Calculated properties

wurtzite gallium(III) nitride, Mn_Ga-Zn_Ga complex, +1 charge state, spin-1, near-Cs symmetry
functional: PBEsol on HSE06 geometries
net spin on all the Ga atoms: 0.12 electrons
net spin on all the Mn atoms: 1.76 electrons
net spin on all the N atoms: 0.11 electrons
net spin on all the Zn atoms: 0.01 electrons